{"formula": "amorphous HfO2 with 6.7 OH per nm²", "case": "reaction C5H9O2* + H2O → tBuCOOH + OH* at a full inhibitor layer of pivalic acid (bound by tBuCOOH + OH* → C5H9O2* + H2O; 3.3 per nm²), 1.19 nm² cell, gas at 10 Pa", "xc": "transition-state theory on rev-vdW-DF2//r²SCAN+rVV10", "remark": "r2SCAN+rVV10 missed its lab check on layers' densities and losses; a higher saddle may lie on the way; includes a rearrangement of the surface; one patch of a glass that a learned potential made", "lg(r_net / s⁻¹) per site, competing pathways excluded, T = 150 °C": -2.3, "lg(r_net / s⁻¹) per site, competing pathways excluded, T = 250 °C": -1.1, "lg(r_net / s⁻¹) per site, competing pathways excluded, T = 350 °C": -0.8, "lg(r_net / s⁻¹) per site, competing pathways excluded, T = 450 °C": -0.6}
{"formula": "methylated amorphous SiO2 (a model of SiOCH), with 2.8 Si-CH3 and 1.4 OH per nm²", "case": "reaction O-H* + Ir(MeCp)(chd) → O-Ir(MeCp)(chd·H)* (Ir(MeCp)(chd) = (1,3-cyclohexadiene)(methylcyclopentadienyl)iridium) at a full inhibitor layer of (dimethylamino)trimethylsilane (bound by SiMe3(NMe2) + H* → SiC3H9* + C2H7N; 0.7 per nm²), 1.45 nm² cell, gas at 10 Pa", "xc": "transition-state theory on optB88-vdW//r²SCAN+rVV10", "remark": "not checked against measurements; one patch of a glass that a learned potential made; the slab may have a lower form; with estimated vibrations", "log10[k(250 °C)/s⁻¹] for the adsorbed precursor state reacting": -5.4}
{"formula": "TiN(111), with a full layer of O in the places of the next N, and H on one O in three", "case": "reaction C5H13O2Si* + H2O → C5H14O3Si + H* at a full inhibitor layer of trimethoxy(propyl)silane (bound by Si(nPr)(OMe)3 + H* → SiC5H13O2* + CH4O; 1.8 per nm²), 1.62 nm² cell, gas at 10 Pa", "xc": "transition-state theory on optB88-vdW//r²SCAN+rVV10", "remark": "r2SCAN+rVV10 missed its lab check on layers' densities and losses; other bonds change too; with estimated vibrations", "lg(r_net / s⁻¹) per site, competing pathways excluded, T = 150 °C": -21.9, "lg(r_net / s⁻¹) per site, competing pathways excluded, T = 250 °C": -17.6, "lg(r_net / s⁻¹) per site, competing pathways excluded, T = 350 °C": -14.6, "lg(r_net / s⁻¹) per site, competing pathways excluded, T = 450 °C": -12.5}
{"formula": "bare Cu(111)", "case": "reaction [C3H4F3S]* + HfCl4 → Cl* + [C3H4F3S]HfCl3 at a full inhibitor layer of CF3C2H4SH (bound by CF3C2H4SH → C3H4SF3* + ½ H2; 6.1 per nm²), less one molecule per cell,, 1.48 nm² cell, gas at 10 Pa", "xc": "transition-state theory on optB88-vdW//r²SCAN+rVV10", "remark": "not checked against measurements; from a constrained structure, not a true saddle; the reference layer relaxed to a lower form; with estimated vibrations", "Arrhenius activation energy for reaction from the adsorbed state (250 °C) [eV]": 2.22, "log10[k(250 °C)/s⁻¹] for the adsorbed precursor state reacting": -8.6, "log10 of the reactive sticking probability at 250 °C": -20.7}